DFT results

Crystal & Space group & Theory & Result \\
\hline
BeSiB2As4 & I-4 & r²SCAN+rVV10 & D_calc 4.63 g/cc; E_hull (compound itself excluded from the hull) 70 meV atom⁻¹; E_coh 4.33 eV per atom \\
Ta6CN & P-31c & r²SCAN & D_calc 15.47 g/cc; E_hull (compound itself excluded from the hull) 108 meV atom⁻¹; E_coh 8.07 eV per atom; density of states at the Fermi energy 0.79 per eV per atom \\